{"formula": "Se₂Si", "sg": "P2₁/c, monoclinic", "case": "Se vacancy (V_{Se}), site 4e at 0.49 0.19 0.73", "xc": "r2SCAN+rVV10 with HSE06 band edges", "no-phonon line energy for hole trapping by the defect in charge state -1 [eV]": 2.65, "relaxation energy E_rel (hole capture, initial charge -1) [eV]": 0.70, "mean phonon energy ħω for hole capture at q = -1 [meV]": 28, "classical activation barrier to radiationless hole capture at a centre of charge -1 [eV]": 1.35, "free-to-bound emission peak (radiative hole capture, initial q = -1) [eV]": 1.94, "FWHM at 300 K of the luminescence from hole capture by a centre of charge -1 [eV]": 0.47}
{"formula": "zinc-blende InP", "case": "Sn-vacancy pair (Sn_{In}–V_{In})", "xc": "DFT-r2SCAN", "remark": "Sn_In–v_In can rearrange into a lower defect; v_In can rearrange into a lower defect", "binding energy (> 0 is attractive) for Sn_{In}• + V_{In}′′ -> (Sn_{In}-V_{In})′ [eV]": 0.68, "binding energy (> 0 is attractive) for Sn_{In}• + V_{In}′′′ -> (Sn_{In}-V_{In})′′ [eV]": 0.90}
{"formula": "C₉H₄FeN₂O₄(1 0 -3)", "sg": "P2₁/c, monoclinic", "case": "terminated by O (out of ON), with H, C (out of FeC₂ON), a half-occupied layer of C₄O₂H₂, FeCON (out of FeC₂ON), C₂OH, ON, C₆H₂, N (out of ON) and C₂OH beneath", "xc": "r2SCAN+rVV10", "outward shift δz of outer O atoms with respect to mid-slab [Å]": -0.06}
{"formula": "O₇V₂Zn₂(0 0 1)", "sg": "P-1, triclinic", "case": "terminated by 2 O, with Zn beneath", "xc": "DFT-r2SCAN", "E_surf [J/m^2]": 0.53}